Simulation summary

the gas-phase ligand exchange WH3Cl3 + SiH4 → WH4Cl2 + SiH3Cl by r2SCAN-D4//ωB97X-D3(BJ) (remark: not checked against measurements) -> reaction enthalpy at 298 K 28.1 kJ/mol
gas-phase formation of Zn(C₂H₅)(OOH) and C₂H₆ from Zn(C₂H₅)₂ and H₂O₂ by protonolysis by PBE0-D3(BJ)//ωB97X-D3(BJ) -> reaction enthalpy at 298 K -75.2 kJ/mol
the gas-phase protolysis TaF5 + CH3CH2OH → Ta(CH3CH2O)F4 + HF by CCSD(T)//ωB97X-D3(BJ) (remark: the same calculation in ωB97M-V missed its lab check on transition metals' reaction enthalpies) -> reaction enthalpy at 298 K -2.7 kJ/mol
gas-phase formation of Nb(OOH)Br₄ and HBr from NbBr₅ and H₂O₂ by protonolysis by PBE0-D3(BJ)//ωB97X-D3(BJ) (remark: the same calculation in ωB97M-V missed its lab check on transition metals' reaction enthalpies) -> reaction enthalpy at 298 K -17.4 kJ/mol